{"formula": "fcc elemental rhodium", "case": "Rh-vacancy-assisted migration of Rh-site Si, path: the lowest for long-range travel", "xc": "RPBE", "remark": "the same calculation in PBEsol missed its lab check", "activation volume for migration (positive when the barrier increases with pressure) [Å3]": 2.9, "lowest slope of migration energy vs. tensile biaxial strain in the (111) plane among hop orientations [meV/%]": -82, "biaxial strain sensitivity of the activation energy for migration, (111) plane, tension positive, signed maximum over orientations [meV/%]": -7, "min. dE_m/dε over orientations (uniaxial stress ∥ [100], tensile ε > 0) [meV/%]": -77, "maximum strain derivative of the migration barrier over orientations, uniaxial stress along [100] (tensile strain positive) [meV/%]": 13}
{"formula": "hexagonal lanthanum sesquioxide", "sg": "P3̄m1", "case": "La-vacancy-assisted migration of La-site Fe, path: the lowest for long-range travel within one plane, charge -3", "xc": "r²SCAN", "remark": "a rival form or path lies close; not checked against measurements", "activation volume for migration (positive when the barrier increases with pressure) [Å3]": 6.2}
{"formula": "C", "sg": "Fd-3m", "case": "Au migration by the interstitial mechanism, path: the lowest for long-range travel, charge +1", "xc": "HSE06", "remark": "the same calculation in r2SCAN missed its lab check", "activation volume for migration (positive when the barrier increases with pressure) [Å3]": 0.7, "lowest slope of migration energy vs. tensile biaxial strain in the (001) plane among hop orientations [meV/%]": -150, "biaxial strain sensitivity of the activation energy for migration, (001) plane, tension positive, signed maximum over orientations [meV/%]": 156, "min. dE_m/dε over orientations (uniaxial stress ∥ [110], tensile ε > 0) [meV/%]": -159, "maximum strain derivative of the migration barrier over orientations, uniaxial stress along [110] (tensile strain positive) [meV/%]": 314}
{"formula": "α-quartz silicon(IV) oxide", "sg": "P3₂21", "case": "diffusion of interstitial B, path: the lowest for long-range travel along one line, charge +3", "xc": "HSE06", "remark": "a rival form or path lies close; not checked against measurements", "activation volume for migration (positive when the barrier increases with pressure) [Å3]": -11.6, "biaxial strain sensitivity of the activation energy for migration, (001) plane, tension positive [meV/%]": 40, "min. dE_m/dε over orientations (uniaxial stress ∥ [100], tensile ε > 0) [meV/%]": -1, "maximum strain derivative of the migration barrier over orientations, uniaxial stress along [100] (tensile strain positive) [meV/%]": 33}
{"formula": "MnP-type nickel monosilicide", "sg": "Pnma", "case": "Ni-vacancy-assisted migration of Ni-site Ga, path: the lowest for long-range travel along one line", "xc": "RPBE", "remark": "a rival form or path lies close; not checked against measurements", "activation volume for migration (positive when the barrier increases with pressure) [Å3]": 7.6, "biaxial strain sensitivity of the activation energy for migration, (001) plane, tension positive [meV/%]": -58, "strain coefficient of the migration energy under uniaxial tension along [100] [meV/%]": -41}
{"formula": "InGaZnO4", "sg": "P2/m", "case": "N migration by the interstitial mechanism, with its cations ordered, path: the lowest for long-range travel along one line, charge +3", "xc": "r²SCAN", "remark": "a rival form or path lies close; not checked against measurements", "activation volume for migration (positive when the barrier increases with pressure) [Å3]": -3.2, "biaxial strain sensitivity of the activation energy for migration, (001) plane, tension positive [meV/%]": 84, "strain coefficient of the migration energy under uniaxial tension along [100] [meV/%]": 62}
{"formula": "face-centered cubic aluminium", "case": "diffusion of interstitial He, path: the lowest for long-range travel", "xc": "RPBE", "remark": "a rival form or path lies close; the same calculation in PBEsol missed its lab check", "activation volume for migration (positive when the barrier increases with pressure) [Å3]": 2.2, "lowest slope of migration energy vs. tensile biaxial strain in the (111) plane among hop orientations [meV/%]": -67, "biaxial strain sensitivity of the activation energy for migration, (111) plane, tension positive, signed maximum over orientations [meV/%]": 7, "strain coefficient of the migration energy under uniaxial tension along [100] [meV/%]": -3}
{"formula": "4H-carborundum", "case": "C-vacancy-assisted migration of C-site B, path: the lowest for long-range travel within one plane, charge -1", "xc": "HSE06", "remark": "a rival form or path lies close; not checked against measurements", "activation volume for migration (positive when the barrier increases with pressure) [Å3]": 1.5, "biaxial strain sensitivity of the activation energy for migration, (001) plane, tension positive [meV/%]": -151, "min. dE_m/dε over orientations (uniaxial stress ∥ [100], tensile ε > 0) [meV/%]": -184, "maximum strain derivative of the migration barrier over orientations, uniaxial stress along [100] (tensile strain positive) [meV/%]": 173}
{"formula": "polar orthorhombic hafnium(IV) oxide", "sg": "Pca2₁", "case": "diffusion of interstitial Mn, path: the lowest for long-range travel along one line, charge 0", "xc": "PBEsol", "remark": "a change of spin could lower the barrier; a rival form or path lies close; not checked against measurements", "activation volume for migration (positive when the barrier increases with pressure) [Å3]": 4.3}
{"formula": "fcc iridium", "case": "Ir-vacancy-assisted migration of Ir-site vanadium, path: the lowest for long-range travel", "xc": "r²SCAN", "remark": "a rival form or path lies close; the same calculation in PBEsol missed its lab check", "activation volume for migration (positive when the barrier increases with pressure) [Å3]": 3.2, "lowest slope of migration energy vs. tensile biaxial strain in the (111) plane among hop orientations [meV/%]": -183, "biaxial strain sensitivity of the activation energy for migration, (111) plane, tension positive, signed maximum over orientations [meV/%]": -86, "min. dE_m/dε over orientations (uniaxial stress ∥ [100], tensile ε > 0) [meV/%]": -153, "maximum strain derivative of the migration barrier over orientations, uniaxial stress along [100] (tensile strain positive) [meV/%]": 26}
{"formula": "wurtzite gallium mononitride", "case": "diffusion of interstitial Ni, path: the lowest for long-range travel within one plane, charge +2", "xc": "r²SCAN", "remark": "a rival form or path lies close; not checked against measurements", "activation volume for migration (positive when the barrier increases with pressure) [Å3]": 7.3}
{"formula": "m-zirconium(IV) oxide", "case": "diffusion of interstitial K, path: the lowest for long-range travel along one line, charge +1", "xc": "PBEsol", "remark": "a rival form or path lies close; not checked against measurements", "activation volume for migration (positive when the barrier increases with pressure) [Å3]": 7.9, "biaxial strain sensitivity of the activation energy for migration, (001) plane, tension positive [meV/%]": -104, "strain coefficient of the migration energy under uniaxial tension along [100] [meV/%]": -62}
{"formula": "germanium-I", "case": "diffusion of interstitial vanadium, path: the lowest for long-range travel, charge +1", "xc": "DD-r²SCAN", "remark": "the same calculation in r2SCAN missed its lab check", "activation volume for migration (positive when the barrier increases with pressure) [Å3]": 8.5, "lowest slope of migration energy vs. tensile biaxial strain in the (001) plane among hop orientations [meV/%]": -52, "biaxial strain sensitivity of the activation energy for migration, (001) plane, tension positive, signed maximum over orientations [meV/%]": -50, "min. dE_m/dε over orientations (uniaxial stress ∥ [110], tensile ε > 0) [meV/%]": -39, "maximum strain derivative of the migration barrier over orientations, uniaxial stress along [110] (tensile strain positive) [meV/%]": -13}
{"formula": "monoclinic gallium sesquioxide", "case": "diffusion of interstitial S, path: the lowest for long-range travel along one line, charge +2", "xc": "HSE06", "remark": "a rival form or path lies close; not checked against measurements", "activation volume for migration (positive when the barrier increases with pressure) [Å3]": -4.3, "biaxial strain sensitivity of the activation energy for migration, (001) plane, tension positive [meV/%]": 166, "strain coefficient of the migration energy under uniaxial tension along [100] [meV/%]": 67}
{"formula": "rock-salt magnesium monoxide", "case": "O-vacancy-assisted migration of O-site Cl, path: the lowest for long-range travel, charge +1", "xc": "HSE06", "remark": "a rival form or path lies close; not checked against measurements", "activation volume for migration (positive when the barrier increases with pressure) [Å3]": 11.0, "lowest slope of migration energy vs. tensile biaxial strain in the (001) plane among hop orientations [meV/%]": -229, "biaxial strain sensitivity of the activation energy for migration, (001) plane, tension positive, signed maximum over orientations [meV/%]": -119, "min. dE_m/dε over orientations (uniaxial stress ∥ [110], tensile ε > 0) [meV/%]": -160, "maximum strain derivative of the migration barrier over orientations, uniaxial stress along [110] (tensile strain positive) [meV/%]": -42}
{"formula": "monoclinic ordered Hf₀.₅Zr₀.₅O₂", "sg": "Pc", "case": "diffusion of interstitial In, an ordered alloy, path: the lowest for long-range travel along one line, charge +3", "xc": "r²SCAN", "remark": "depends on the cell's size; a rival form or path lies close; not checked against measurements", "activation volume for migration (positive when the barrier increases with pressure) [Å3]": -0.1, "biaxial strain sensitivity of the activation energy for migration, (001) plane, tension positive [meV/%]": 3, "strain coefficient of the migration energy under uniaxial tension along [100] [meV/%]": -8}